At the PBEsol on HSE06 geometries level, an iron–phosphorus defect pair (FeGa–PN) in GaN (charge -1, spin 2, about Cs symmetry, nucleus: Ga with 4 N at 1.90 to 1.96 Å, 3.27 Å from the atom with the most spin, mean of 2 alike) shows a C_Q(⁶⁹Ga) of -14.8 MHz and a local spin population from Voronoi analysis of 0.008 electrons.